Sr7CaIn2Bi2 [Fmm2] | PET-OMat-S (machine-learned potential) | E_f: -0.50 eV atom⁻¹
Ti6AlTlN2 [Fm-3m] | GGA-PBE | compression modulus: 160 GPa
w-boron nitride, neutral hydrogen at an interstitial site, 36-atom cell, B-rich | SevenNet-0 (machine-learned potential) | ΔE_f: 1.53 eV
YCI [C2/m], sheet, 1 layer | PET-OMat-S (machine-learned potential) (remark: doubtful: it includes the strain energy of another functional's geometry) | E_f: -0.98 eV atom⁻¹
CuPt-ordered GaP0.5As0.5, (11-20) surface, 3.9 Å film | PET-OMAD-S (machine-learned potential) | surface energy: 0.62 J/m^2
LaRu4P12 [Im-3], neutral Ru interstitial, 34-atom cell | BLYP | mean density of states in a window of roughly ±0.4 eV centred on E_F: 0.183 states/eV per atom
Cs2LiInCl6 [Fm-3m], oxygen at the chlorine position, 16.7% O | GGA-PBEsol | mean dopant–neighbour distance over the 2 closest atoms: 2.002 Å | change in average atomic volume: -5.405 %
GeBi2Te4 [R-3m], As substituting for Te (3-fold site), 1 in 16 | rev-vdW-DF2 | theoretical widest band gap in the vicinity of the Fermi level: 0.488 eV | theoretical HOMO-LUMO gap: 0.000 eV; vs experiment: undoped GeBi2Te4 (trigonal, R-3m): band gap = 0.19 eV
TaNb3Cr8 [P3m1] | MACE-MPA-0 (machine-learned potential) | compression modulus: 209 GPa
ordered Sn0.25Si0.25Ge0.5 [Cm] | PET-OMAD-S (machine-learned potential) | transverse wave speed c_T in a polycrystalline solid: 2.298 km/s | elastic Debye temperature θ_D: 257.9 K
In10Al2AsPSb10 [P1] | LDA | volume: 31.5 A^3/atom
Sb5As3 [R3m] | GGA-PBE | ρ: 6.079 g/cm^3 | mean NN distance: 2.783 Å | a-axis length: 8.340 Å | lattice parameter c: 11.34 Å | avg. distance from Sb to its 3 NNs: 2.827 Å | avg. distance from As to its 3 NNs: 2.767 Å
Cd3HgTe4 [Pm-3m] | LDA | volume: 26.3 A^3/atom
InGaBP3 [P3m1] | PBE+D3 (remark: doubtful: it includes the strain energy of another functional's geometry) | E_f: -0.05 eV atom⁻¹
PtNi2Al3 [Cmmm], (010) surface, 18.5 Å film | GGA-PBE | mean density of states in a window of roughly ±0.2 eV centred on E_F: 0.391 states/eV per atom
NaSrAs [P-62m], (10-10) surface, 6.7 Å film | WC | EA: 1.85 eV
hafnium silicate [I-4m2], (100) surface, 5.6 Å film | HSE06@PBE | EA: 2.27 eV
GeSiS2Se2 [C2], neutral Ge-on-Si antisite, 30-atom cell, from the pure elements | PET-OMAD-S (machine-learned potential) | ΔE_f: 0.79 eV
Al [Fm-3m], (111) surface, 7.0 Å film | GGA-PBE | surface energy: 0.78 J/m^2; vs experiment: Al (fcc, Fm-3m): mean surface energy = 1.169 J/m² (polycrystal, ultrasonic measurement)
IrNiSi [P-62m] | r²SCAN | volume: 12.2 A^3/atom
fluorite-type CoSi2 [Fm-3m] | revPBE | mean density of states in a window of roughly ±0.4 eV centred on E_F: 0.363 states/eV per atom
CaY2Se4 [P2/m] | GGA-PBEsol | volume: 27.4 A^3/atom
BaSrTiSnO6 [I-4] | GGA-PBEsol | ε(0): 45.3
Ru2Pt2NiAl5 [P4mm], (110) surface, 4.4 Å film | r²SCAN | mean density of states in a window of roughly ±0.2 eV centred on E_F: 0.651 states/eV per atom